DFT results

Hf2S3Te (P3m1), on the lattice of Pt2S3Te / rVV10 / electronic density of states near the Fermi level (within about 0.2 eV) 0.195 states/eV per atom / G_Hill 42.53 GPa / Young's modulus (Voigt–Reuss–Hill average) 112.5 GPa / single-crystal elastic constant C11 153.3 GPa / single-crystal elastic constant C12 57.11 GPa / single-crystal elastic constant C13 95.59 GPa
Ti2VRuN4 (titanium vanadium ruthenium nitride) (#187), in the Ti2ZrRuN4 lattice / LDA / electronic density of states near the Fermi level (within about 0.2 eV) 0.523 states/eV per atom
NbWRu2Rh2 (Imm2), on the lattice of NbWRu2Co2 / r2SCAN / electronic density of states near the Fermi level (within about 0.2 eV) 1.098 states/eV per atom
VSi4C5 (#160) / LAK / electronic density of states near the Fermi level (within about 0.2 eV) 0.104 states/eV per atom / spin polarization around the Fermi energy 86.09 % / largest local spin magnetic moment μ_spin 0.961 μB
RbNaAuBr4 (rubidium sodium gold bromide) (#47) / PBEsol / electronic density of states near the Fermi level (within about 0.2 eV) 0.269 states/eV per atom
KMn2F7 (potassium manganese fluoride) (#65) / r2SCAN+rVV10 / electronic density of states near the Fermi level (within about 0.2 eV) 0.072 states/eV per atom / spin polarization around the Fermi energy 100 % / largest local spin magnetic moment μ_spin 3.445 μB
ZrTaSTe3 (#156) / r2SCAN+rVV10 / electronic density of states near the Fermi level (within about 0.2 eV) 0.611 states/eV per atom
PdCoNiSi6 (palladium cobalt nickel silicide) (#44) / r2SCAN / electronic density of states near the Fermi level (within about 0.2 eV) 0.141 states/eV per atom
Ni3Sb4 (nickel antimonide) (#12), at a pressure of 2.5 GPa / PBEsol / electronic density of states near the Fermi level (within about 0.2 eV) 0.473 states/eV per atom
TiVCSi (#164) / LDA (VWN) / electronic density of states near the Fermi level (within about 0.2 eV) 0.448 states/eV per atom
B2Al2NP3 (#156), uniaxially strained by -0.5% along [11-20] / AM05 / electronic density of states near the Fermi level (within about 0.2 eV) 0.090 states/eV per atom
Heusler TiRu2Ga / HSE06 / electronic density of states near the Fermi level (within about 0.2 eV) 0.642 states/eV per atom / avg. Fermi velocity v_F 4.197 10⁵ m/s
intermetallic NiSc (#221) / r2SCAN / electronic density of states near the Fermi level (within about 0.2 eV) 0.620 states/eV per atom / avg. Fermi velocity v_F 6.518 10⁵ m/s
intermetallic HfCu4Zn (#216), uniaxially strained by -1.5% along [110] / SCAN / electronic density of states near the Fermi level (within about 0.2 eV) 0.168 states/eV per atom
SrRhIrGe2 (strontium rhodium iridium germanide) (#119), biaxially strained by +0.5% in the (110) plane / N12 / electronic density of states near the Fermi level (within about 0.2 eV) 0.304 states/eV per atom / energy relative to the unstrained structure 0.499 meV per atom / average in-plane stress (tensile positive) 1.125 GPa
intermetallic PdNiSn2 (#99), (001)-plane biaxial strain: +4.5%, cell clamped out of plane / r2SCAN / electronic density of states near the Fermi level (within about 0.2 eV) 0.447 states/eV per atom / avg. Fermi velocity v_F 5.456 10⁵ m/s / energy relative to the unstrained structure 46.06 meV per atom / average in-plane stress (tensile positive) 8.148 GPa